{"formula": "otherwise H-terminated Si(110)", "case": "band of the Si-H stretch of SiH bonded to three Si (2 modes per cell) at the reacting site before the step Cl* + H* → HCl(g) (at two bonded surface atoms (Ge-Cl and Ge-H)), computational cell 1.3 nm² in area", "xc": "rev-vdW-DF2", "remark": "not checked against measurements", "IR intensity per cell with the field normal to the surface [km/mol]": 11}
{"formula": "α-cristobalite SiO2(101) with a single-silanol density of 4.9 nm⁻²", "case": "band of the skeletal bend at CH bonded to two C and Hf (mixed with the skeletal bend at Hf bonded to five C, two N and O; bend of CH bonded to two C and Hf; the higher in wavenumber of 2 such; 2 modes per cell) at the reacting site before the step O-Hf(C5H5)(NMe2)2* → O-HfH(C5H5)(NMe2)* + MeN=CH2 (earlier: HfCp(NMe2)3 binds at O-H and loses NMe2 as HNMe2), computational cell 1.6 nm² in area", "xc": "PBEsol", "remark": "not checked against measurements", "IR intensity per cell with the field normal to the surface [km/mol]": 0.8}